| Crystal | Symmetry | Case | Functional | Remark | Result | measured |
|---|---|---|---|---|---|---|
| Cs2GeCl4Br2 | I4/mmm | - | PET-MAD-S 1.6 (machine-learned potential) | without LO-TO splitting | top optical phonon 282 cm-1 | - |
| C₂N₃Nb₅ | P6̄m2 | - | optB86b-vdW | - | density of states within about 0.2 eV of the Fermi level 0.466 states/eV per atom | - |
| GeO₈SiZr₂ | I4̄m2 | +1% (110) biaxial strain | hybrid DFT (HSE06) | - | computed band gap 6.34 eV | - |
| AlBeInSe₄ | I4̄ | - | DFT-PBEsol | - | volume 23.6 Å³/atom | - |
| B2PSb | R3m | +1.5% uniaxial strain along [0001] | PET-OMat-S+D3(BJ) (machine-learned potential) | - | mean lattice thermal conductivity at 300 K 103.6 W/(m K); lattice thermal conductivity across the c axis at 300 K 135.2 W/(m K); mean lattice thermal conductivity at 300 K with a single isotope of each element 120.9 W/(m K) | - |
| GeO₄Si | Cmmm | - | rMGGAC | - | computed smallest direct gap 4.165 eV | - |
| O₃ZnZr | R3c | - | rigid-ion Morse (force field) | - | elastic constant C44 111.5 GPa; Poisson's ratio (Hill average) 0.268; longitudinal speed of sound in a polycrystal 7.280 km/s; transverse speed of sound in a polycrystal 4.097 km/s; elastic Debye temperature 600.6 K | - |
| MoAl2Cu | Pmmm | on the lattice of MoPt2Cu | DFT-PBEsol | - | computed band gap 0.00 eV | - |
| NbSc₂Zn | P4/mmm | - | DFT (r2SCAN) | - | density of states within about 0.2 eV of the Fermi level 0.823 states/eV per atom; mean Fermi velocity 3.113 10⁵ m/s | - |
| AgBaBiS₂Se | Pm | - | HISS | doubtful | hole mass (harmonic mean over directions) 1.888 m_e | - |
| AgF₆KSn | P312 | - | hybrid DFT (HSE06) | - | computed band gap 4.49 eV | - |
| BCV₂ | Amm2 | - | DFT (r2SCAN) | - | volume 8.6 Å³/atom | - |
| LaPt₂Y | Amm2 | - | MS-B86bl | - | energy of formation -1.18 eV/atom | - |
| Ru₃Si | Fm3̄m | - | r2SCAN+SOC | - | density of states within about 0.2 eV of the Fermi level 0.906 states/eV per atom; largest spin moment on one atom 1.706 μB; largest orbital moment on one atom, in size 0.063 μB | - |
| Hf₂S₂Se₄Zr | C2 | - | r2SCAN+rVV10 | - | volume 24.5 Å³/atom | - |
| Ag₂LiSi | Fm3̄m | - | hybrid DFT (HSE06) | - | density of states within about 0.2 eV of the Fermi level 0.210 states/eV per atom; mean Fermi velocity 12.69 10⁵ m/s | - |
| anatase (O₂Ti) | - | uniaxially strained by -0.75% along [100] | DD-PBE0 | - | computed smallest direct gap 3.954 eV | unstrained O2Ti (anatase, I41/amd): smallest direct gap 3.5 eV |
| AuO₂Sc₂ | I4/mmm | - | DFT-PBEsol | - | phonon-limited resistivity at 300 K 25.3 μΩ cm | - |
| Mo3WO12 | P1 | +3% biaxial strain in the (001) plane | vdW-DF2 | - | computed smallest direct gap 1.456 eV | - |
| CdMg₃O₄ | Pmmm | - | PET-OMAD-S (machine-learned potential) | - | shear modulus (Hill average) 89.27 GPa; Young's modulus (Hill average) 224.3 GPa; Poisson's ratio (Hill average) 0.256; longitudinal speed of sound in a polycrystal 7.415 km/s; transverse speed of sound in a polycrystal 4.244 km/s; elastic Debye temperature 642.3 K | - |
| Ge₂NbSc₂Ti | P4̄m2 | - | DFT (r2SCAN) | - | resistivity times mean free path, ρλ (along c) 27.65 10⁻¹⁶ Ω m² | - |
| MgNi₄Sc | F4̄3m | - | DFT (r2SCAN) | - | volume 13.0 Å³/atom | - |
| Br₃ClCsOV | P1 | - | r2SCAN+rVV10 | without LO-TO splitting | top optical phonon 1057 cm-1 | - |
| Cd₄Cu₄S₇Se | P3m1 | - | PET-OMAD-S (machine-learned potential) | - | energy of formation -0.32 eV/atom | - |
| GeHg₂P₄Sn | I4̄ | - | r2SCAN+rVV10 | - | energy of formation 0.00 eV/atom | - |
| AcNa₂Te₄Y | P2/m | - | DFT (r2SCAN) | - | density 5.242 g/cm³; mean distance to the nearest neighbour 3.195 Å; lattice constant a 7.976 Å; lattice constant b 4.599 Å; lattice constant c 7.988 Å; β of the conventional cell 109.4 ° | - |
| As₂SSc₃ | Immm | - | DFT (r2SCAN) | - | volume 19.6 Å³/atom | - |
| B₂S₃ | Cmc2₁ | uniaxially strained by +1% along [100] | r2SCAN+D3(BJ) | without LO-TO splitting | top optical phonon 720 cm-1 | - |
| AsCaCdH | P6₃mc | - | DFT (r2SCAN) | - | computed band gap 1.51 eV | - |
| Se₄TiZr | C2/m | - | HISS | - | computed smallest direct gap 0.799 eV | - |
| Ir₂Si | Fm3̄m | - | hybrid DFT (HSE06) | - | bulk modulus 282 GPa | - |
| SrSnS2 | P4/mmm | - | DFT-PBEsol | - | computed band gap 0.00 eV | - |